Computed values

formula; system; functional; remark; E_bind (> 0 if bound) relative to interstitial F 5.1 Å into amorphous InGaZnO4, EF at VBM (a-InGaZnO4) [eV]
substitutional N on an O site with added F near the amorphous SiO2/amorphous InGaZnO4 interface; depth in a-InGaZnO4 = 1.3 Å, relative to interface 1; HSE; "one site in one model; includes a wider rearrangement of the stack; an unsure charge correction; its depth differs with its charge; not checked against measurements"; 2.79